| Formula | Case | Theory | Remark | Result |
|---|---|---|---|---|
| unsupported c-HfO2(111) film (P-43m, 5 cation layers) | 2 O per face in a 44 Å² surface unit cell, each replaced with 2 F | one-shot HSE06 on r²SCAN+rVV10 orbitals and geometries | not checked against measurements; the film left that phase as it relaxed, and what it became depends on the search; the bare film was held to its symmetry | formation energy of the F-substituted slab from the clean slab and HF with loss of H2O, per O replaced by 2 F (negative if favourable) -2.372 eV |
| polar o-phase (Pca21) ZrO2 (011) film with 12 layers of metal ions and vacuum on both sides | polarization along c, 1 OH⁻ adsorbed on the positive surface and 1 H⁺ on the negative surface per 38 Å² cell | PBEsol on r²SCAN+rVV10 geometries | not checked against measurements; rough, as the bare film leaves this phase | reaction energy relative to the bare film per pair of charges added to the surfaces, with uptake of H2O (negative if favorable) -0.994 eV |
| unsupported (112) nanosheet comprising 8 cationic layers of t-Hf0.5Zr0.5O2 (P42/nmc) | 5 H2O adsorbed on each side of the slab per 37 Å² cell, Hf and Zr on alternating planes, indexed to a 3.6 × 3.6 × 5.2 Å bulk cell | LDA on r²SCAN+rVV10 geometries | the same calculation in r2SCAN+rVV10 missed its lab check; the film left that phase as it relaxed, and what it became depends on the search; rough, as the bare film leaves this phase | reaction energy per H2O taken up by the bare film (negative if exothermic) -1.556 eV |
| a free-standing (0001) film of 2 cation layers cut from wurtzite (P63mc) ZnO | 2×2 cell, with 1 × (O²⁻ added on the positive face and O²⁻ taken off on the negative face) per 36 Å² cell, faces named by its polarization as cut | PBEsol on r²SCAN+rVV10 geometries | not checked against measurements; the film left that phase as it relaxed, and what it became depends on the search; the phase may yet survive in DFT; rough, as the bare film leaves this phase | energy change ΔE on adding charges to the faces of the bare film, per pair (negative if exothermic) -0.024 eV |
| isolated GaN(0001) slab of 3 cation planes built from the P6_3mc wurtzite phase | 2×2 slab, F⁻ on the positive side and H⁺ on the negative side, each at a coverage of 3 per 35 Å² | one-shot HSE06 on r²SCAN+rVV10 orbitals and geometries | not checked against measurements; rough, as the bare film leaves this phase | reaction energy relative to the bare film per pair of charges added to the surfaces, with uptake of HF (negative if favorable) -2.310 eV |